Computed values

With DFT (r2SCAN), we obtain for TmTl (Pm-3m) a volume-normalised absorption cross-section of a small spherical particle in water over 400–700 nm of 15 μm²/μm³ and a volume-normalised absorption cross-section of a small spherical particle in water over 700–1350 nm of 4.4 μm²/μm³.

Calculations on ordered ZrNi2Ga0.5Al0.5 (#164) with DFT (r2SCAN) yield a L* of 73, an a* of -2, a b* coordinate in CIELAB colour space of -4 and a C* (CIELAB color) of 5.

Calculations on Ag3NpBr6Cl2 (#12) with r2SCAN+rVV10 yield an Ag–Cl nearest-neighbor distance of 2.44 angstrom and a Np–Br nearest-neighbor distance of 2.76 angstrom.

With r2SCAN+rVV10, we obtain for K2AgPa2Se6 (potassium silver protactinium selenide) (#15) a total m_s (with SOC) of 0.82 μB per formula unit.